At the MN12-L level, V<sub>2</sub>TiN [P4/nmm, tetragonal] shows a density of states within about 0.2 eV of the Fermi energy of 0.735 states/eV per atom.
According to DFT-PBEsol, V<sub>3</sub>S<sub>3</sub>SeTe<sub>2</sub> [Cm, monoclinic] has a density of states within about 0.2 eV of the Fermi energy of 0.500 states/eV per atom, a spin polarization P close to the Fermi level of -26.43 % and a maximum atom-resolved spin moment of 0.898 μB.
According to revTPSS, Sc<sub>3</sub>MgO [Pm-3m, cubic] (+3% shear deformation between [110] and [001]) has a density of states within about 0.2 eV of the Fermi energy of 0.542 states/eV per atom, an E<sub>strain</sub> of 3.831 meV per atom and a shearing stress of 2.292 GPa.
According to SOGGA, Ta2Ti2CN [P3m1] has a density of states within about 0.2 eV of the Fermi energy of 0.665 states/eV per atom.
According to DFT (r2SCAN), SnNi<sub>4</sub>Y<sub>2</sub>Si<sub>3</sub> [Amm2, orthorhombic] has a density of states within about 0.2 eV of the Fermi energy of 0.594 states/eV per atom.
According to DFT (LDA), RuNb<sub>5</sub> [P4/mmm, tetragonal] has a density of states within about 0.2 eV of the Fermi energy of 0.802 states/eV per atom.
At the AM05 level, Sn<sub>2</sub>GaAlZn<sub>4</sub>Ba<sub>2</sub> [Amm2, orthorhombic] (remark: doubtful) shows a density of states within about 0.2 eV of the Fermi energy of 0.381 states/eV per atom.
At the MS0 level, AuNb<sub>2</sub>Ta<sub>3</sub> [P4/mmm, tetragonal] shows a density of states within about 0.2 eV of the Fermi energy of 0.888 states/eV per atom.
At the rVV10 level, Sc2Sb2S3Te3 [R-3m] shows a density of states within about 0.2 eV of the Fermi energy of 0.459 states/eV per atom.
According to WC, CaMg<sub>3</sub> [Pm-3m, cubic] (cell parameters taken from Mg<sub>3</sub>Y) has a density of states within about 0.2 eV of the Fermi energy of 0.614 states/eV per atom.
According to MS1, Cu<sub>3</sub>SrBaO<sub>5</sub> [Amm2, orthorhombic] (-1% (001) biaxial strain) has a density of states within about 0.2 eV of the Fermi energy of 0.315 states/eV per atom.
At the r2SCAN+SOC level, NbWAl [Cmcm] shows a density of states within about 0.2 eV of the Fermi energy of 0.357 states/eV per atom.
According to TM, VRuPtPd [Pmmm] (on the lattice of TaRuPtPd) has a density of states within about 0.2 eV of the Fermi energy of 1.041 states/eV per atom and a Fermi-surface average of v<sub>F</sub> of 2.768 10⁵ m/s.
At the DFT (LDA) level, InGeTe<sub>2</sub> [R-3m, rhombohedral] shows a density of states within about 0.2 eV of the Fermi energy of 0.421 states/eV per atom and a Fermi-surface average of v<sub>F</sub> of 7.433 10⁵ m/s.
According to DFT (r2SCAN), Zn<sub>4</sub>HfZr<sub>3</sub> [P4/mmm, tetragonal] has a density of states within about 0.2 eV of the Fermi energy of 0.246 states/eV per atom.
At the AM05 level, InRhMn<sub>2</sub> [F-43m, cubic] (cell parameters taken from Mn<sub>2</sub>CoIn) shows a density of states within about 0.2 eV of the Fermi energy of 1.122 states/eV per atom, a Fermi-surface average of v<sub>F</sub> of 1.901 10⁵ m/s, a spin polarization P close to the Fermi level of -60.40 % and a maximum atom-resolved spin moment of 3.262 μB.